Calculated properties

Mg2Zn4SSe5 in P3m1 was studied in mBJ, where its electron effective mass m* equals 0.24 mₑ.
Ga2InB3N6 in P3m1 was studied in PBE, where its electron effective mass m* equals 0.43 mₑ.
SnPbZrTiO6 in Imm2 (+2.4% biaxial strain in the (001) plane) was studied in r2SCAN (remark: doubtful), where its electron effective mass m* equals 1.03 mₑ.
Within r2SCAN, Na6AsPO8 in P23 (at 5 GPa) is found to have an electron effective mass m* of 0.48 mₑ.
Cd2ZnF6 in Immm (at 12 GPa) was studied in PBEsol, where its electron effective mass m* equals 0.37 mₑ.
Sn4Se5S3 in Cm (-1% biaxial strain in the (010) plane) was studied in PBEsol (remark: doubtful: the gap is so narrow that the bands may be inverted), where its electron effective mass m* equals 0.32 mₑ.
CaTi2O5 in Pmmn was studied in GFN1-xTB (tight binding) (remark: doubtful: it relaxed to a cell whose proportions differ from the given one's by over 8%), where its electron effective mass m* equals 2.24 mₑ.
Within PBEsol, Pb2O3 in P21/c (+2.4% uniaxial strain along [100]) is found to have an electron effective mass m* of 1.48 mₑ.